- alpha-aluminum oxide [R-3c, no. 167], Mg_Al–N_O, charge +3, spin 1/2, about C1 symmetry, nucleus: O with 1 N at 1.35 Å and 3 Al at 1.97 to 2.15 Å, 1.35 Å from the atom with the most spin: r2SCAN on HSE06 geometries nuclear quadrupole coupling constant of ¹⁷O -12.2 MHz, local spin population from Voronoi analysis 0.099 electrons
- polar orthorhombic hafnia [Pca2_1, no. 29], Zr_Hf–O_i, charge +1, spin 1/2, about C1 symmetry, nucleus: O with 2 Hf at 2.04 to 2.15 Å and 1 Zr at 2.18 Å, 2.44 Å from the atom with the most spin: r2SCAN on HSE06 geometries (remark: this charge is never the stable one; the electron may be partly the host's own) nuclear quadrupole coupling constant of ¹⁷O 1.07 MHz, local spin population from Voronoi analysis 0.064 electrons